Task: estimate the r2SCAN+rVV10//rev-vdW-DF2 result for the reaction Ru(CH2CHCH2)2(cod)* + O* → Ru(CH2CHCH2)2* + cyclo[CH(O)CH2CH2CHCHCH2CH2CH]* on Ru(0001) precovered with 7.5 O per nm² (1.59 nm² cell, cod: 1,5-cyclooctadiene) (remark: the same calculation in rev-vdW-DF2 missed its lab check on clean surfaces' barriers; only an estimate, as no saddle converged; the clean surface's cell may differ in width; the clean surface's value is doubtful).
Answer: TS energy shift, covered minus clean surface, gas-referenced 2.38 eV

Q: What does DD-RSH-CAM give for Re on Ti's site in tetragonal PbTiO3 [P4mm]?
A: The highest thermodynamically stable charge state is 3 e and the lowest stable defect charge state is 0.00 e.